First-principles data

compound; system; theory; remark; participation of the named motion in the band [%]
α-cristobalite SiO2(101) with 4.9 NH2 per nm²; "band of the rock of CH3 bonded to Si (mixed with the antisymmetric Si-C stretch of CH3 bonded to Si; the 3rd highest in wavenumber of 3 such; 2 modes per cell) at the reacting site after the step N-H* + SiMe3(NMe2) → N-SiMe3* + HNMe2, 1.6 nm² cell"; r2SCAN+rVV10; "one of several forms of this termination; the product may have lower forms"; 74
hydroxyl-terminated monoclinic HfO2(-111) with 2.3 terminal and 2.3 bridged OH per nm²; "band of the skeletal bend at C bonded to C and three F (mixed with the skeletal bend at Hf bonded to seven O; skeletal bend at C bonded to C and two O; the 4th highest in wavenumber of 4 such; one mode per cell) at the reacting site after the step OH* + CF3COOH → O2CCF3* + H2O, 1.3 nm² cell"; r2SCAN+rVV10; the product may have lower forms; 41
bare AlN(10-10); "band of the skeletal bend at Al bonded to four N (mixed with the antisymmetric Al-N stretch of N bonded to three Al and Si; skeletal bend at Si bonded to three C and N; the lower in wavenumber of 2 such; one mode per cell) at the reacting site after the step SiMe3(NMe2) → SiMe3* + NMe2*, 0.9 nm² cell"; r2SCAN+rVV10; the product may have lower forms; 25
bare Si(001) slab with the (2×1) reconstruction; "band of the skeletal bend at C bonded to four Si (mixed with the C-Si stretch of SiH3 bonded to C; one mode per cell) at the reacting site after the step SiH4(g) → SiH3* + H* (at the two atoms of one dimer (bare Si and bare C)), 2.4 nm² cell"; r2SCAN+rVV10; "the structure has an imaginary mode, so may not be a minimum; the product may have lower forms"; 32
amorphous Ta2O5 surface carrying 4.7 × 10¹⁴ OH/cm²; "band of the Ta-O stretch of OH bonded to Ta (mixed with the bend of OH bonded to Ta; the lower in wavenumber of 2 such; one mode per cell), 1.3 nm² cell"; r2SCAN+rVV10; "one small patch, and a learned potential made the glass; less sure, as it couples to atoms that were held"; 75
(0001)-oriented β-Si3N4 with 6.0 NH2 and 6.0 NH surface species per nm²; "band of the antisymmetric Si-N stretch of NH bonded to two Si (mixed with the bend of NH bonded to two Si; one mode per cell) at the reacting site after the step N-H* + MoCl5 → N-MoCl4* + HCl, 1.5 nm² cell"; r2SCAN+rVV10; "the product may have lower forms; less sure, as it couples to atoms that were held"; 57
hydroxylated α-Al2O3(0001), with 15.3 bridging OH per nm²; band of the bend of OH bonded to two Al (one mode per cell) at the reacting site after the step O-H* + SiH3(NSi2H6) → O-SiH3* + disilazane, 1.4 nm² cell; r2SCAN+rVV10; the product may have lower forms; 79
bare Ru(0001) surface; "band of the bend of CH bonded to two C and Ru (mixed with the bend of NH bonded to C and Ru; C-C stretch of CH bonded to two C and Ru; the 7th highest in wavenumber of 7 such; 5 modes per cell) at the reacting site after the step aniline → NHPh* + H* (aniline dissociates at a bond to H), 1.0 nm² cell"; r2SCAN+rVV10; the product may have lower forms; 61